| Crystal | System | Theory | Remark | Result |
|---|---|---|---|---|
| glassy GeSe | reaction Ge-Se + NH3 → Ge-NH2 + H-Se of one molecule with one Ge-Se bond, one typical 2.4 Å bond, attacked Ge coordination: 2 Se + 2 Ge, leaving Se coordination: 2 Ge, angle at leaving Se: 96° | r²SCAN+rVV10 | this method missed its lab check on reaction energies; a learned potential made the glass; other bonds change too; the attacked bond doesn't fully break | reaction energy (from the free gas and the empty glass, negative if favourable) 1.30 eV |
| bond scission in adsorbed SiCl<sub>3</sub>F yielding SiCl<sub>2</sub>F* + Cl* on the Si/Ti-terminated (131) plane of the C54 polymorph of TiSi<sub>2</sub> (Miller indices for a < b < c) | - | rev-vdW-DF2 | not checked against measurements | reaction energy (each species adsorbed separately) -2.46 eV |
| the reaction CH2N* → HCN* + H* on Ru/Si-terminated CsCl-type RuSi(110) precovered with 14.4 Si per nm² | 0.97 nm² cell | RPBE//rev-vdW-DF2 | not checked against measurements; the surface itself rearranges | reaction energy (each species adsorbed separately) 0.79 eV |
| reaction Hf(N(CH3)2)2Cp(NH)* + H* → Hf(N(CH3)2)Cp(NH)* + HN(CH3)2* on Hf/N-terminated HfN(100) | - | r²SCAN+rVV10//rev-vdW-DF2 | this method puts whole depositions too far uphill | reaction energy (each species adsorbed separately) 0.65 eV |
| elementary step cyclo[C(C(CH<sub>2</sub>)(CH<sub>3</sub>))CHCHC(CH<sub>3</sub>)(O)CHCH]* + O* -> cyclo[C(C(CH)(CH<sub>3</sub>))CHCHC(CH<sub>3</sub>)(O)CHCH]* + OH* on the Ru(10-11) surface | - | r²SCAN+rVV10//rev-vdW-DF2 | not checked against measurements | reaction energy (each species adsorbed separately) 0.26 eV |
| reaction AlH2(MeCp)* → AlH(MeCp)* + H* on Al-terminated D023-ZrAl3(110) | - | optB88-vdW//rev-vdW-DF2 | this method puts whole depositions too far uphill | reaction energy (each species adsorbed separately) 0.25 eV |
| Ge(111), with one H on each top Ge atom | etch step (*Ge)GeF3 + HCl(g) → *GeH + GeClF3(g) (HCl breaking the last Ge-Ge back bond; once the site has reacted with 2 HF), 1.25 nm² cell | HSE06-D3(BJ)//r²SCAN+rVV10 with a ωB97M-V cluster correction | not checked against measurements; may include the relief of strain in an etched pit | reaction energy (from the separated reactants to the separated products) -0.03 eV; reaction energy (from the separated reactants to the adsorbed products, before desorption) -0.39 eV; desorption energy of the gaseous product 0.36 eV |
| glassy La<sub>2</sub>Si<sub>2</sub>O<sub>7</sub> | reaction Si-O + CH3OH → Si-OCH3 + H-O of one molecule with one Si-O bond, one typical bond, r = 1.66 Å, θ(Si–O–Si) = 118°, nearest neighbors of attacked Si: 4 O, of leaving O: 2 Si | rev-vdW-DF2 on r²SCAN+rVV10 geometries | the same calculation in r2SCAN+rVV10 missed its lab check on reaction energies; a learned potential made the glass; other bonds change too; the search is unsure in glasses with a metal | reaction energy (from the free gas and the empty glass, negative if favourable) 1.27 eV |
| otherwise clean AlAs(110) | reaction SH* → S* + H* (decomposition of an adsorbed fragment; the group's H moves to a surface As atom that is three or more bonds from its site, and its S atom bonds to a surface Al atom that is two bonds from its site) at two bonded surface atoms (Al-SH and As-H), 1.36 nm² cell | r²SCAN+rVV10 | not checked against measurements | reaction energy (to the product, at the best site found) 0.56 eV |
| hydroxylated tetragonal SrTiO3(001), SrO-ended, with 3.3 OH that bridge two Sr and 3.3 lattice OH per nm² | etch step *Sr + *OH + HF(g) + HF(g) → *Sr-F + HF(g) + H2O(g) (HF turning OH into H2O, with a second HF as the proton's relay, with its F going to Sr), 1.21 nm² cell | RPBE//r²SCAN+rVV10 | not checked against measurements; other bonds change too; the surface is metastable, as it has a lower form | reaction energy (from the separated reactants to the separated products) -0.40 eV; reaction energy (from the separated reactants to the adsorbed products, before desorption) -2.12 eV |
| α-cristobalite SiO2(101) with 4.9 single silanols per nm² | reaction O-Zr(C5H5)(NMe2)2* + O3 → O-Zr(C5H5)(NMe2)(NMeCH2-OOOH)* (oxidant's insertion; following O-H* + ZrCp(NMe2)3 → O-Zr(C5H5)(NMe2)2* + HNMe2; the grafted Zr is bonded to one O of the surface), 1.63 nm² cell | rev-vdW-DF2//r²SCAN+rVV10 | not checked against measurements | reaction energy (from the separated reactants to the product) -2.38 eV |
| loss of the P(CH<sub>3</sub>)<sub>3</sub> ligand from adsorbed Cu(P(CH<sub>3</sub>)<sub>3</sub>), leaving Cu* and P(CH<sub>3</sub>)<sub>3</sub>* on Al/Cu-terminated θ-CuAl<sub>2</sub>(101) | - | rev-vdW-DF2 | this method puts whole depositions too far uphill | reaction energy (each species adsorbed separately) 0.28 eV |
| Cl-terminated Si<sub>0.5</sub>Ge<sub>0.5</sub>(100)-(2×1) with one Cl per dimer atom | etch step (*Si)GeCl3 → *SiCl + GeCl2(g) (GeCl2 leaving; once the site has reacted with 2 Cl2), at the Ge that starts bonded to Cl at 2.18, Cl at 2.18, Cl at 2.20, Cl at 2.77 and Si at 2.53 Å, whose 2.18 Å bond breaks, whose 2.53 Å bond breaks, 1.22 nm² cell | rev-vdW-DF2//r²SCAN+rVV10 | r2SCAN+rVV10 missed its lab check on desorption; includes the strain of a crowded layer; may include the relief of strain in an etched pit; one random arrangement of the alloy; other bonds change too | reaction energy (to the separated products) -0.66 eV; desorption energy of the gaseous product 0.14 eV |
| Rh(cyclo[CCHCHCHCH])(cod)* dissociation on Rh(100) (yielding Rh(cod)* + cyclo[CCHCHCHCH]*) | cod: 1,5-cyclooctadiene | rev-vdW-DF2 | this method puts whole depositions too far uphill; an adsorbate's ring lies on the surface, and has nearly left its metal | reaction energy (each species adsorbed separately) 0.55 eV |
| SiClCH2CHCH2* dissociation into CH2CHCH2* and SiCl* on the Co/Si-terminated CoSi2(110) surface | - | optB88-vdW//rev-vdW-DF2 | not checked against measurements; the surface itself rearranges | reaction energy (each species adsorbed separately) 0.29 eV |
| otherwise H-covered C(001)-2×1 (diamond) | reaction Br* + H* → HBr(g) (recombinative desorption) at the two atoms of one dimer (C-Br and C-H), A = 1.01 nm² per surface cell | HSE06-D3(BJ)//r²SCAN+rVV10 | not checked against measurements; the surface rearranged as it relaxed | reaction energy (to the separated products) 3.40 eV |
| elementary step SiBrCH<sub>3</sub>* → CH<sub>3</sub>* + SiBr* over Mo/Si-terminated MoSi<sub>2</sub>(110) (tetragonal phase) | - | RPBE//rev-vdW-DF2 | not checked against measurements | reaction energy (each species adsorbed separately) 0.48 eV |
| the reaction Ni(CH3CH(CH2)CH3)Cl* → Ni(CH3C(CH2)CH3)Cl* + H* on Al-terminated Ni2Al3(10-11) | - | RPBE//rev-vdW-DF2 | this method puts whole depositions too far uphill | reaction energy (each species adsorbed separately) -0.13 eV |
| the reaction Mo(NH)I3* → MoNI3* + H* on Mo/N-terminated β-Mo2N(001) | - | optB88-vdW//rev-vdW-DF2 | this method puts whole depositions too far uphill; the program warned about an electronic state | reaction energy (each species adsorbed separately) -0.19 eV |
| SiH<sub>2</sub>I<sub>2</sub>(ads) → SiH<sub>2</sub>I(ads) + I(ads) over Cp-precovered (1.9 per nm²) Co/Si-terminated CoSi(100) | in-plane cell area 1.56 nm² | r²SCAN+rVV10//rev-vdW-DF2 | not checked against measurements; it may split as it lands; the slab's lower magnetic state isn't used | reaction energy (each species adsorbed separately) -0.55 eV |
| the reaction SiH3Cl* → SiH2Cl* + H* on Si-terminated Mo3Si(110) precovered with 3.7 PF3 per nm² | 1.35 nm² cell | optB88-vdW//rev-vdW-DF2 | not checked against measurements; the layer rearranges into a higher form than its reference, and a lower one may exist | reaction energy (each species adsorbed separately) -0.08 eV |
| hydroxylated α-Al<sub>2</sub>O<sub>3</sub>(0001), with 15.3 bridging OH per nm² | reaction O-H* + O-Ti(OH)3* → (O)2Ti(OH)2* + H2O (condensation; following O-H* + TiCl4 → O-TiCl3* + HCl and then O-TiCl3* + H2O → O-TiCl2(OH)* + HCl and then O-TiCl2(OH)* + H2O → O-TiCl(OH)2* + HCl and then O-TiCl(OH)2* + H2O → O-Ti(OH)3* + HCl; the grafted Ti is bonded to one O and two OH of the surface), in-plane supercell area of 1.37 nm² | HSE06-D3(BJ)//r²SCAN+rVV10 | not checked against measurements | reaction energy (to the separated products) 0.91 eV; reaction energy (to the separated products, at the best site found) 0.71 eV; reaction energy (to the adsorbed products, before desorption) 0.16 eV; desorption energy of the gaseous product 0.75 eV |
| decomposition of surface-bound SiHF<sub>2</sub> to surface-bound SiF<sub>2</sub> and hydrogen adatom on Ir(100) | - | RPBE//rev-vdW-DF2 | not checked against measurements | reaction energy (each species adsorbed separately) -1.18 eV |
| glassy GeO<sub>2</sub> | reaction Ge-O + HCl → Ge-Cl + H-O of one molecule with one Ge-O bond, mean of representative bonds, n = 3 | r²SCAN+rVV10 | this method missed its lab check on reaction energies; a learned potential made the glass; at some sites the attacked bond doesn't fully break | reaction energy (from the free gas and the empty glass, negative if favourable) 0.39 eV |
| splitting of chemisorbed SiI<sub>2</sub> into adsorbed SiI and an iodine adatom on Si-terminated Mo<sub>5</sub>Si<sub>3</sub>(110) | - | optB88-vdW//rev-vdW-DF2 | not checked against measurements | reaction energy (each species adsorbed separately) -0.60 eV |
| reaction Hf(CH3O)(MeCp)2(CH3)* → Hf(MeCp)2(CH3)* + CH3O* on Si-terminated HfSi(210) (axes b < c < a) | - | optB88-vdW//rev-vdW-DF2 | this method puts whole depositions too far uphill | reaction energy (each species adsorbed separately) 0.05 eV |
| the reaction cyclo[CCHCHCHCHCH]* → CHCHCHCHCCH* on Cu(111) | - | optB88-vdW//rev-vdW-DF2 | not checked against measurements | reaction energy (each species adsorbed separately) 1.86 eV |
| Pt(111): cyclo[CCH<sub>2</sub>CH<sub>2</sub>CHCCHCH<sub>2</sub>CH]* → cyclo[CCHCH<sub>2</sub>CHCCHCH<sub>2</sub>CH]* + H* | - | RPBE//rev-vdW-DF2 | not checked against measurements | reaction energy (each species adsorbed separately) 0.09 eV |
| amorphous SiCN:H with a hydrogen content of 21 at.% (simulation cell Si<sub>46</sub>N<sub>32</sub>C<sub>26</sub>H<sub>28</sub>) | reaction Si-N + H2 → Si-H + H-N of one molecule with one Si-N bond, one reaction site chosen for its low-lying saddle point, scissile bond 1.94 Å, target Si with a first shell of 2 N and 2 C, leaving N shared by 3 Si at 103° and 144° to the scissile bond | r²SCAN+rVV10 | this method missed its lab check on reaction energies; the glass is a bond-switching model; this glass's gap and easiest reactions may be those of defects | reaction energy (from the free gas and the empty glass, negative if favourable) -0.62 eV |
| unpassivated clean InP(110) surface | reaction CBr4(g) → CBr3* + Br* (dissociative adsorption; CBr3 goes to the P atom and Br to the In atom) at two top atoms that face each other across a trough (bare In and bare P), A = 1.47 nm² per surface cell | rev-vdW-DF2//r²SCAN+rVV10 | not checked against measurements; its electronic state is in doubt; other bonds change too | reaction energy (from the separated reactants to the product) -1.65 eV |
| the reaction Mo(CH3)Cl4* + H* → MoCl4* + CH4* on Mo(111) | - | r²SCAN+rVV10//rev-vdW-DF2 | this method puts whole depositions too far uphill | reaction energy (each species adsorbed separately) 0.56 eV |
| hydroxylated hexagonal La<sub>2</sub>O<sub>3</sub>(0001) with a surface OH concentration of 10.0 × 10¹⁴ cm⁻² | reaction O-H* + O-AlMeCl* → (O)2AlCl* + CH4 (later ligand exchange; following O-H* + AlMe2Cl → O-AlMeCl* + CH4; the grafted Al is bonded to one O and one OH of the surface), A = 1.20 nm² per surface cell | HSE06-D3(BJ)//r²SCAN+rVV10 | not checked against measurements | reaction energy (to the separated products) 0.56 eV; reaction energy (to the separated products, at the best site found) -0.41 eV; reaction energy (to the adsorbed products, before desorption) 1.01 eV |